## clean Au(111), ordered monolayer of the amine C10H6F17N (R-NH2 → RNH2*, R = 1H,1H,2H,2H-perfluorodecyl)
r2SCAN+rVV10 on rev-vdW-DF2 geometries results
remark: this kind of calculation missed its lab check; without the herringbone reconstruction
molecular areal density of lowest energy per molecule (candidates 2.29, 2.75 and 3.43): 2.75 molecules/nm²

## SiF4 adsorbed on hydroxylated β-Ga2O3(010), with 5.8 terminal OH and 5.8 bridging OH per nm², coverage 0.73 per nm², intact
rev-vdW-DF2//r2SCAN+rVV10 results
remark: not checked against measurements; a bond of the surface opens
E_ad (negative values indicate attraction to the surface): -1.68 eV

## OH-terminated α-cristobalite SiO2(101) with 4.9 single Si-OH groups per nm², band of the antisymmetric O-H stretch of hydrogen-bonded OH2 bonded to La (one mode per cell) at the reacting site before the step La-O-H* + HfCl4 → La-O-HfCl3* + HCl (earlier: LaCp3 binds at O-H and loses Cp as CpH, then H2O replaces the grafted group's Cp with OH, releasing CpH (twice)), simulation cell of 1.6 nm²
r2SCAN+rVV10 results
remark: other bonds also changed, which the equation doesn't show
d_avg of the bonds involved in the stretching mode: 0.971 Å
k_∥ (Cartesian, interatomic, along the bond): 45.0 eV/Å²
H···O hydrogen bond distance: 2.07 Å

## gaseous RuMe(CO), name: carbonyl(methyl)ruthenium
G0W0@ωB97X-D3(BJ)//ωB97X-D3(BJ) results
remark: not checked against measurements
electron binding energy of occupied level 1, numbered downward from the highest with degenerate levels taken together: 7.5 eV
electron binding energy of occupied level 2, numbered downward from the highest with degenerate levels taken together: 8.0 eV
electron binding energy of occupied level 3, numbered downward from the highest with degenerate levels taken together: 8.2 eV
electron binding energy of occupied level 4, numbered downward from the highest with degenerate levels taken together: 8.5 eV
electron binding energy of occupied level 5, numbered downward from the highest with degenerate levels taken together: 8.9 eV
electron binding energy of occupied level 6, numbered downward from the highest with degenerate levels taken together: 10.1 eV

## reaction N2H4* → 2 NH2* on Ir(111) precovered with 1.9 (EtCp) per nm², A = 1.61 nm²
harmonic transition-state theory on RPBE//rev-vdW-DF2 results
base-10 logarithm of the forward reaction rate constant in s⁻¹ at 200 °C: 7.3
base-10 logarithm of the forward reaction rate constant in s⁻¹ at 300 °C: 8.1
base-10 logarithm of the forward reaction rate constant in s⁻¹ at 400 °C: 8.7
log10 of the reverse rate constant in s⁻¹ at 300 °C, per site at unit coverages: 6.6

## cubic scandium(III) nitride [#225], fully relaxed (110)[1-10] shear deformation
r2SCAN results
remark: past the first instability in r2SCAN
length of the most stretched Sc–N bond at 28% shear strain: 2.714 Å
length of the most stretched Sc–N bond at 31.5% shear strain: 2.785 Å
length of the most stretched Sc–N bond at 35% shear strain: 2.856 Å

## bare monoclinic ZrO2(-111), intact adsorbed TaCl5, coverage 0.75 per nm²
r2SCAN on r2SCAN+rVV10 geometries results
vacuum-level shift upon adsorption (vs. the adsorbate-free surface): 0.83 eV

## Al2SiO5 in non-crystalline form, reaction Al-O + NH3 → Al-NH2 + H-O of one molecule with one Al-O bond, typical-bond average, N = 2
r2SCAN on r2SCAN+rVV10 geometries results
remark: the same calculation in r2SCAN+rVV10 missed its lab check on reaction energies; a learned potential made the glass; the search is unsure in glasses with a metal; at some sites the attacked bond doesn't fully break
energy of reaction from the separated gas molecule and glass, negative when energetically favored: 2.20 eV

## surface reaction Si3H8* → SiH3SiH2SiH2* + H* on CoSi (100), Co/Si-terminated, carrying 1.9 Cp per nm² beforehand, A = 1.56 nm²
harmonic transition-state theory on RPBE//rev-vdW-DF2 results
remark: an adsorbate has partly split
log10 of the reverse rate constant in s⁻¹ at 300 °C, per site at unit coverages: 7.1

## Zn2SnO4 (P4122), with 6.25% of Zn replaced by Sb (1.5 × 10^21 cm^-3), ordered neutral dopants, site CN = 4 (O neighbors), undoped-host lattice (r2SCAN), site sym. 2, w/o SOC
HSE06 on r2SCAN geometries results
remark: not checked against measurements
energy shift upon doping of the lowest component of the split valence band maximum: -0.157 eV
spectral weight of the lowest sublevel of the split valence band edge: 26 %
doping-induced shift of the second-lowest sublevel of the split valence band edge: -0.011 eV
weight of the second-lowest split VBM level in the spectral function: 65 %

## gaseous TaCl2Br, name: bromodichlorotantalum
binary-encounter-Bethe (BEB) theory on G0W0 levels//ωB97X-D3(BJ) results
remark: not checked against measurements; a ground state's spin is unsure
σ_ion (total, electron impact, 50 eV): 15.8 Å²
σ_ion (total, electron impact, 70 eV): 16.2 Å²
σ_ion (total, electron impact, 100 eV): 15.3 Å²
σ_ion (total, electron impact, 200 eV): 11.6 Å²
σ_ion (total, electron impact, 500 eV): 6.61 Å²
σ_ion (total, electron impact, 1000 eV): 3.95 Å²

## Σ3 (112)[1-10] symmetric tilt grain boundary in fluorite CoSi2 with Ru at the Co site, number of solute atoms per unit GB area = 0.96 nm⁻²
RPBE results
remark: not checked against measurements
segregation energy at the most favourable site relative to the corresponding bulk CoSi2 site, negative if bound: -0.87 eV

## a-InGaZnO (In:Ga:Zn = 2:3:1), Ga atom (bonded to 4 O; 2.77 Å from the defect) at an O vacancy (charge +2; the missing O was bonded to 3 In; nearest metals In at 2.2 Å, In at 2.4 Å, In at 2.7 Å, Ga at 2.8 Å and Zn at 3.3 Å)
r2SCAN results
remark: not checked against measurements; a learned potential made the glass; without the cell's charged background, about 0.2 eV higher per unit of positive charge; with the core hole its sign may differ
Ga 1s XPS binding energy shift (initial-state approximation) referenced to the mean of all Ga sites in the defect-free film: -0.38 eV
defect-induced initial-state shift in the Ga 1s binding energy of the same atom: 0.29 eV

## O-site N near the a-HfO2/a-InGa3Zn2O8 interface, distance to interface 1 = 1.1 Å, in a-HfO2, Hf coordination number 3
HSE06 results
remark: one site in one model; this method missed its lab check
one third of the trace of the 14N hyperfine tensor A, atom with the most spin, charge state 0: 20.7 MHz

## shorted thin-film capacitor of wurtzite-structured Al0.67Sc0.33N(0001) with Ti-terminated TiN(111) as top and bottom electrodes, 8 cation planes thick, ordered alloy with zigzag chains of the rarer cation, rock-salt TiN strained to fit the film, abrupt single-domain model, with 1/3 H added for each outermost cation at its top interface, polarized away from the top interface
PBEsol on r2SCAN+rVV10 geometries results
remark: not checked against measurements; the electrode is strained by up to 5.6%
out-of-plane electric field in the film (negative when opposite to the polarization): 5.3 MV/cm

## monoclinic HfO2 [P21/c], Lu on Hf's site next to Sn on Hf's site, in its lowest form at each charge
HSEsol results
remark: not checked against measurements
defect relaxation volume in charge state -1 at E_F = E_VBM: 6.9 Å3
Ω_rel for q = -1 with E_F at the conduction-band minimum: 5.1 Å3
dE_f/dε_∥ ((001) biaxial strain, tension positive, charge state -1, E_F = E_VBM): -83 meV/%
formation energy change per unit tensile strain under [100] uniaxial stress, q = -1, E_F at the valence band maximum: -79 meV/%

## wurtzite ZnO(0001) carrying 5.6 bridging OH groups per nm², etch step *Zn + *OH + HI(g) → *Zn-I + H2O(g) (HI turning OH into H2O), in-plane cell area of 1.08 nm²
HSE06-D3(BJ)//r2SCAN+rVV10 results
remark: the polar slab has an unscreened field
calculated band gap of the thin slab before the reaction step, including surface states: 2.83 eV
highest occupied level of the slab relative to the vacuum level before reaction: -5.01 eV
vacuum-aligned LUMO level of the starting slab: -2.18 eV
calculated E_LUMO − E_HOMO of the reacted thin slab (surface states counted, any gas product removed): 2.89 eV
highest occupied energy level of the slab relative to vacuum after the reaction step and removal of any gaseous product: -6.10 eV
lowest unoccupied energy level of the slab relative to vacuum after the reaction step and removal of any gaseous product: -3.20 eV

## 4H-carborundum, vacancy-germanium pair (V_C–Ge_Si), Si_h–C_k site pair, total magnetization 1 μ_B (q = +1) and 0 μ_B (q = 0)
HSE06 results
remark: from an extrapolated curve; such barriers missed their lab check, and real ones can be far lower
E_b,n (classical, CC diagram, q = +1 before capture): 0.34 eV

## indium-doped HfO2, antipolar orthorhombic phase (Pbca), 6.25% of cation sites doped, 1.56% of oxygen sites vacant as compensation, ε_xx = ε_yy = +2% referred to the polar phase's (001) plane, this phase's own lowest-energy orientation, one SQS realization, Hf30In2O63
r2SCAN+rVV10 results
remark: not checked against measurements
total energy difference with respect to the Pca2_1 ferroelectric film: -23.7 meV per formula unit

## product complex of the gas-phase reaction Mo(N(CH3)2)4 + Si(NH2)4 → Mo(N(CH3)2)3(NH2) + Si(NH2)3(N(CH3)2), singlet; second reactant: a molecular model of an amino group; surface modeled: silicon nitride
ωB97X-D3(BJ) results
remark: spin-contaminated
Mo–N distance (bond broken in the reaction): 4.28 Å
Mo-N Mayer bond order (bond broken by the reaction): 0.00
Si–N distance (bond broken in the reaction): 3.28 Å
Si-N Mayer bond order (bond broken by the reaction): 0.00
Mo–N separation for the bond created by the reaction: 1.97 Å
MBO of the Mo–N bond that forms in the reaction: 1.08

## cubic ordered In0.25Al0.75P [#215], substitutional cobalt impurity at the aluminum site (Co_Al), chemically ordered alloy
DD-RSH-CAM results
remark: less sure for a partly filled d or f shell; a charge may not be stable; this method missed its lab check
ε(+/0) − E_v: 0.10 eV
E_c − ε(+/0): 2.45 eV

## Ga-site Mg near the a-Al2O3/a-InGaZnO4 interface, distance to interface 2 = 0.2 Å, in a-InGaZnO4, O coordination number 5
HSE06 results
remark: one site in one model
total spin moment in charge state 0: 1 μ_B
nearest-neighbor distance of the Mg atom, to O, charge state 0: 1.960 Å
IAO-based partial atomic charge on Mg at total charge 0: 1.68 e
max. Hirshfeld spin per atom (O, q = 0): 0.52 μ_B

## a bilayer of BiTeBr (Te-Bi-Br from the bottom) on BiTeBr (Br-Bi-Te from the bottom) in AcB CbA stacking, sites lettered from the bottom, anions in capitals
LDA results
remark: not checked against measurements
spacing of the atomic planes bounding the van der Waals gap: 3.088 Å
rigid-layer shear mode frequency: 11.9 cm^-1
rigid-layer LBM frequency: 26.0 cm^-1

## amorphous Ga-Zn oxide (Ga:Zn = 1:1), O atom (neighbours Ga at 1.87 Å (which has 4 O), Ga at 1.88 Å (4 O), Ga at 2.07 Å (5 O)), defect-free, quenched sample 4, 1 eV broadening, energy scale calibrated to ZnO's measured peak
r2SCAN with a full core hole results
remark: such values missed their lab check; a learned potential made the glass
oxygen K-edge photoabsorption onset (defined by σ reaching 0.25 Mb): 532.87 eV
absorption-weighted mean photon energy ⟨E⟩ at the O K edge from 528 to 548 eV: 538.47 eV
energy of the sole O K-edge XANES peak: 535.0 eV